Calculated properties

wet-etch reaction in which liquid water breaks the Si-Si bond of silicon modeled as a SiH(SiH3)2-SiH3 cluster, 6 additional explicit water molecules, pure water, associative pathway, not the lowest one found; ωB97M-V/SMD//B3LYP-D4 (remark: this method missed its lab check); Gibbs energy of activation at 25 °C taken as the largest increase from the reactants or any preceding minimum: 140.3 kJ mol⁻¹
reaction N2H4* → 2 NH2* on Ir(211) precovered with 1.6 (EtCp) per nm², periodic surface cell of 1.82 square nanometres; harmonic transition-state theory on RPBE//rev-vdW-DF2; log10 of the rate constant of the forward reaction in s⁻¹ at 200 °C: 12.4; log10 of the rate constant of the forward reaction in s⁻¹ at 300 °C: 12.6; log10 of the rate constant of the forward reaction in s⁻¹ at 400 °C: 12.7; log10 kb (s⁻¹ per site, unit coverages) at 300 °C: -9.9